First-principles data

A C atom (bonded to 2 H and 2 C) of intact adsorbed EtCOOH on bare monoclinic HfO2(-111) (coverage 0.76 per nm²) was studied in r²SCAN+rVV10 (remark: at best metastable, as a reacted form is lower; a bond of the surface opens), where its bond length C-H equals 1.09 Å, its shortest bond length C-C equals 1.51 Å, its longest bond length C-C equals 1.52 Å and its height above the adsorbate-free surface's top heavy atom equals 2.4 Å.

A C atom (in CH3; bonded to 3 H, and to Si of the surface) of reacted ZnMe2 (split into CH3ClZn (with Cl from the slab, with no bond to the surface) and CH3 (on Si)) on Cl-terminated Si(100)-(2×1) (one Cl per dimer atom) (areal coverage of 0.85 per square nanometer) was studied in r²SCAN+rVV10 (remark: other products may be lower), where its bond length C-H equals 1.09 Å, its bond length C-Si (to the surface) equals 1.88 Å and its height above the adsorbate-free surface's top heavy atom equals -0.1 Å.

A C atom (in a molecule with no bond to the surface; bonded to 3 H and Si; one of 6 alike) of intact adsorbed SiMe3(NHSiMe3) on amorphous Si3N4 slab terminated by NH2 (4.3 nm⁻²) and NH (4.3 nm⁻²) (areal coverage of 0.86 per square nanometer) was studied in r²SCAN+rVV10 (remark: one small patch, and a learned potential made the glass; the surface is metastable, as it has a lower form), where its bond length C-H equals 1.09 Å, its bond length C-Si equals 1.88 Å and its height above the adsorbate-free surface's top heavy atom equals 2.7 Å.

Within r²SCAN+rVV10, a C atom (bonded to 3 H and N; one of 2 alike) of intact adsorbed HNMe2 on am-SiO2 with a surface F concentration of 4.1 at./nm² (areal coverage of 0.69 per square nanometer) (remark: one small patch, and a learned potential made the glass; the surface is metastable, as it has a lower form) is found to have a bond length C-H of 1.09 Å, a bond length C-N of 1.48 Å and a height above the adsorbate-free surface's top heavy atom of 0.3 Å.

A C atom (in C8H20N2Si; bonded to 3 H and C; one of 4 alike) of reacted SiH2(NEt2)2 (split into C8H20N2Si (on Ir) and 2 × H (on Ir)) on bare Ir(111) (coverage 0.63 per nm²) was studied in r²SCAN+rVV10 (remark: other products may be lower), where its bond length C-H equals 1.09 Å, its bond length C-C equals 1.52 Å and its height above the adsorbate-free surface's top heavy atom equals 4.4 Å.